First-principles data

1. SrZn2Te3 (P-3m1): GGA-PBEsol calculated band gap 0.00 eV
2. Sc₂TaCo (No. 44): PBEsol+DMFT largest lasting moment of a d shell in the paramagnet 0.260 μB, largest instantaneous moment of a d shell 1.460 μB, mass enhancement of the quasiparticles 1.164